1. luzonite-type Ga3InN4: a photodiode's simulation (drift-diffusion, with HSE06's gap and AMSET on r2SCAN's bands) quantum efficiency under 670 nm illumination 0.00 %